Ca2RuAsO6 in C2/m | DFT (r2SCAN) | density of states within about 0.2 eV of the Fermi level 0.069 states/eV per atom | spin polarisation near the Fermi level -97.94 % | largest spin moment on one atom 0.793 μB
B1 Cu2 In1 O4 in I-4, #82 | DFT-PBEsol | density of states within about 0.2 eV of the Fermi level 0.460 states/eV per atom
Ge4 Pd3 Ru1 in Pm, #6, under biaxial strain of +1% in the (001) plane | DFT (r2SCAN) | density of states within about 0.2 eV of the Fermi level 0.358 states/eV per atom | energy relative to the unstrained cell 1.963 meV/atom | mean in-plane stress, positive in tension 2.052 GPa
Fe3 Ta2 Zr1 in P4/mmm, #123, under biaxial strain of +2.4% in the (001) plane | DFT-PBEsol | density of states within about 0.2 eV of the Fermi level 0.799 states/eV per atom | spin polarisation near the Fermi level 62.42 % | largest spin moment on one atom 0.964 μB | magnetocrystalline anisotropy (positive for an easy axis) 0.048 meV/atom | magnetocrystalline anisotropy per volume (positive for an easy axis) 0.523 MJ/m³ | orbital moment of the most magnetic element 0.028 μB
Ag7 Al1 in Fmmm, #69, +1.5% [010]/[100] shear strain | optB88-vdW | density of states within about 0.2 eV of the Fermi level 0.280 states/eV per atom
Al1 Au1 B4 in P6/mmm, #191, in the MgAuB4 lattice | mBEEF | density of states within about 0.2 eV of the Fermi level 0.128 states/eV per atom
Fe3MnSi4 in R3 | DFT (r2SCAN) | density of states within about 0.2 eV of the Fermi level 0.519 states/eV per atom | spin polarisation near the Fermi level -76.37 % | largest spin moment on one atom 2.296 μB
BaSrNi2Zn2Ge4 in C222, at 8 GPa | SCAN+rVV10 | density of states within about 0.2 eV of the Fermi level 0.444 states/eV per atom
rock-salt YS in Fm-3m | rSCAN | density of states within about 0.2 eV of the Fermi level 0.439 states/eV per atom | mean Fermi velocity 8.996 10⁵ m/s
Hf3CrAl2C2 in P3m1 | DFT (r2SCAN) (remark: doubtful: a missing or small moment may come from starting with too little spin, or none) | density of states within about 0.2 eV of the Fermi level 0.415 states/eV per atom
Co1 Ir3 in Pm-3m, #221, under biaxial strain of -1.2% in the (001) plane | DFT-PBEsol | density of states within about 0.2 eV of the Fermi level 1.380 states/eV per atom | mean Fermi velocity 4.089 10⁵ m/s | energy relative to the unstrained cell 7.528 meV/atom | mean in-plane stress, positive in tension -7.768 GPa
Cu7 Ir1 in P4/mmm, #123, +1.8% [100]/[001] shear strain | DFT (r2SCAN) | density of states within about 0.2 eV of the Fermi level 0.423 states/eV per atom | energy relative to the unstrained cell 1.211 meV/atom | shear stress 1.778 GPa
Nb2CSb MAX phase in P63/mmc, #194 | HISS | density of states within about 0.2 eV of the Fermi level 0.362 states/eV per atom
Ag1 Al2 Cu2 Ni3 in Pmmm, #47, in the Pt3AgCu2Al2 lattice | hybrid DFT (HSE06) | density of states within about 0.2 eV of the Fermi level 0.264 states/eV per atom | shear modulus (Hill average) 40.41 GPa | Young's modulus (Hill average) 101.8 GPa | Poisson's ratio (Hill average) 0.260 | longitudinal speed of sound in a polycrystal 4.270 km/s | transverse speed of sound in a polycrystal 2.432 km/s
C2 Nb1 V2 in R-3m, #166 | DFT (r2SCAN) | density of states within about 0.2 eV of the Fermi level 0.495 states/eV per atom
Mg3Sc2Co2 in C2/m | vdW-DF2 | density of states within about 0.2 eV of the Fermi level 0.788 states/eV per atom
Fe1 Ni3 Rh3 in I4mm, #107, in the FeCo3Ni3 lattice | SCAN+rVV10 | density of states within about 0.2 eV of the Fermi level 1.037 states/eV per atom | spin polarisation near the Fermi level -15.57 % | largest spin moment on one atom 2.672 μB
Pt7 W1 in I4/mmm, #139 | DFT-PBEsol | density of states within about 0.2 eV of the Fermi level 1.057 states/eV per atom
ordered Sc2P0.5As0.5Bi in P2/m, #10 | DFT (r2SCAN) | density of states within about 0.2 eV of the Fermi level 0.211 states/eV per atom
ordered SrIn0.5Ga1.5Ag2 in P-4m2, #115 | DFT-PBEsol | density of states within about 0.2 eV of the Fermi level 0.460 states/eV per atom
Au1 Ba2 Co1 in R3m, #160 | DFT (LDA) | density of states within about 0.2 eV of the Fermi level 1.477 states/eV per atom | spin polarisation near the Fermi level -45.17 % | largest spin moment on one atom 1.177 μB
Cu1 Hf1 Li1 Sc1 Sn4 in Pmm2, #25 | DFT (r2SCAN) | density of states within about 0.2 eV of the Fermi level 0.452 states/eV per atom
Au5 Ge1 Zn4 in P4/mmm, #123, at a pressure of 16 GPa | DFT (r2SCAN) | density of states within about 0.2 eV of the Fermi level 0.209 states/eV per atom
Co3 Re1 in P63/mmc, #194 | DFT (LDA) (remark: doubtful) | density of states within about 0.2 eV of the Fermi level 1.207 states/eV per atom
Cl6 In2 Rb1 Ti1 in R3, #146, under biaxial strain of +1.5% in the (0001) plane | PBEsol+SOC | density of states within about 0.2 eV of the Fermi level 0.685 states/eV per atom | largest spin moment on one atom 0.869 μB | largest orbital moment on one atom, in size 0.054 μB
C1 Ga1 Nb1 W1 in Pm, #6 | MVS | density of states within about 0.2 eV of the Fermi level 0.423 states/eV per atom
Pt5PbP in P4/mmm, -1.2% biaxial strain in the (110) plane | r2SCAN+rVV10 | density of states within about 0.2 eV of the Fermi level 0.348 states/eV per atom | energy relative to the unstrained cell 5.808 meV/atom | mean in-plane stress, positive in tension -4.781 GPa
CoPt3GeSi3 in Pm | WC | density of states within about 0.2 eV of the Fermi level 0.295 states/eV per atom
Al2 As1 Ga1 P2 in I4mm, #107, under biaxial strain of +1.5% in the (110) plane | WC | density of states within about 0.2 eV of the Fermi level 0.444 states/eV per atom
KS in P63/mmc, started as NiAs type | DFT (LDA) | density of states within about 0.2 eV of the Fermi level 1.167 states/eV per atom | mean Fermi velocity 2.716 10⁵ m/s
Mo1 Os1 Ta2 in Fm-3m, #225, under biaxial strain of +1.5% in the (111) plane | AM05 | density of states within about 0.2 eV of the Fermi level 0.271 states/eV per atom | mean Fermi velocity 4.716 10⁵ m/s
Al2 Ga1 Mg2 in P2/m, #10 | DFT (r2SCAN) | density of states within about 0.2 eV of the Fermi level 0.343 states/eV per atom